trigonal Cu2MgSiS4 [P-3m1, no. 164] was studied in r²SCAN (remark: doubtful: it includes the strain energy of another functional's geometry), where its heat of formation equals -0.45 eV atom⁻¹.

Within MACE-MPA-0 (machine-learned potential), C15b HfNi5 is found to have a heat of formation of -0.34 eV atom⁻¹.

trigonal Al6P3As2Sb [P3m1, no. 156] was studied in PW91, where its heat of formation equals -0.51 eV atom⁻¹.

YLuAl2O6 [P-3m1] was studied in r²SCAN, where its heat of formation equals -3.58 eV atom⁻¹.

rhombohedral NbCu [R-3m, no. 166] was studied in revPBE (remark: doubtful: it includes the strain energy of another functional's geometry), where its heat of formation equals 0.26 eV atom⁻¹.

Within r²SCAN, orthorhombic ordered Mg0.4Zn0.6O [Imm2, no. 44] is found to have a heat of formation of -2.15 eV atom⁻¹.

Within PBEsol+D3(BJ)-ATM, trigonal VPtSSe3 [P3m1, no. 156] is found to have a heat of formation of -0.55 eV atom⁻¹.

Within GGA-PBE, tetragonal TiMoRh3Co3 [P-4m2, no. 115] (remark: doubtful: it includes the strain energy of another functional's geometry) is found to have a heat of formation of -0.23 eV atom⁻¹.

NbWSi4 [C2/m] was studied in GGA-PBE, where its heat of formation equals -0.41 eV atom⁻¹.

tetragonal Ga3Ge2 [P4/mbm, no. 127] was studied in optB88-vdW (remark: doubtful: it includes the strain energy of another functional's geometry), where its heat of formation equals 0.19 eV atom⁻¹.

When FeCO3 (R-3c) is measured, the formation enthalpy is -740.6 kJ/mol (298 K). Within r²SCAN, calcite-type FeCO3 (remark: doubtful: it includes the strain energy of another functional's geometry) is found to have a heat of formation of -1.42 eV atom⁻¹.

Within revTPSS, trigonal CuNiSn2 [P-3m1, no. 164] (remark: doubtful: it includes the strain energy of another functional's geometry) is found to have a heat of formation of -0.20 eV atom⁻¹.

tetragonal Sr2ZrSnO6 [I4/m, no. 87] was studied in GGA-PBEsol, where its heat of formation equals -2.89 eV atom⁻¹.

orthorhombic Na5LiS6 [Amm2, no. 38] was studied in GGA-PBE, where its heat of formation equals -0.85 eV atom⁻¹.

Within GGA-PBEsol, a freestanding sheet of MoReTe4 (remark: doubtful: it includes the strain energy of another functional's geometry) is found to have a heat of formation of 0.00 eV atom⁻¹.

orthorhombic ReMoO6 [Pmm2, no. 25] was studied in WC, where its heat of formation equals -1.85 eV atom⁻¹.

MgZn2Se3 [P3m1] was studied in r2SCAN+D3(BJ) (remark: doubtful: it includes the strain energy of another functional's geometry), where its heat of formation equals -1.03 eV atom⁻¹.

orthorhombic LuNiAs [Cmcm, no. 63] was studied in GGA-PBE, where its heat of formation equals -1.00 eV atom⁻¹.

Within GGA-PBEsol, cubic Ca2ZrSnO6 [Fm-3m, no. 225] is found to have a heat of formation of -2.74 eV atom⁻¹.

cubic MgAgZnSi [F-43m, no. 216] was studied in GGA-PBEsol, where its heat of formation equals 0.13 eV atom⁻¹.

tetragonal CdCuF4 [P4/mmm, no. 123] was studied in r²SCAN (remark: not the ground state; doubtful: it includes the strain energy of another functional's geometry), where its heat of formation equals -1.93 eV atom⁻¹.

Within r²SCAN, tetragonal LaYSb2 [P4/mmm, no. 123] (remark: doubtful) is found to have a heat of formation of -1.44 eV atom⁻¹.

orthorhombic PtAgCuAl [Pmmm, no. 47] was studied in LAK (remark: doubtful: it includes the strain energy of another functional's geometry), where its heat of formation equals -0.30 eV atom⁻¹.

monoclinic ZrGeSi2O8 [Pm, no. 6] was studied in GGA-PBE (remark: doubtful: it includes the strain energy of another functional's geometry), where its heat of formation equals -2.39 eV atom⁻¹.

GaAlNP [Pmm2] was studied in BLYP (remark: doubtful: it includes the strain energy of another functional's geometry), where its heat of formation equals -0.55 eV atom⁻¹.

Within MACE-MPA-0 (machine-learned potential), HfCo3C2 [P6/mmm] is found to have a heat of formation of -0.17 eV atom⁻¹.

Within PET-OMat-S (machine-learned potential), tetragonal BaMnSb2 [I4/mmm, no. 139] is found to have a heat of formation of -0.46 eV atom⁻¹.

trigonal TlAlPAs [P3m1, no. 156] was studied in GGA-PBEsol, where its heat of formation equals -0.11 eV atom⁻¹.

Within GGA-PBEsol, InGa3N2AsP [Cm] is found to have a heat of formation of -0.28 eV atom⁻¹.

BaCd2CSe [P3m1] was studied in PET-MAD-S 1.6+D3(BJ) (machine-learned potential), where its heat of formation equals -0.22 eV atom⁻¹.

orthorhombic In2Fe4O9 [Pbam, no. 55] was studied in PBE+U, where its heat of formation equals -1.54 eV atom⁻¹.

Within GGA-PBE, monoclinic TaMoIr3Co3 [Pm, no. 6] is found to have a heat of formation of -0.33 eV atom⁻¹.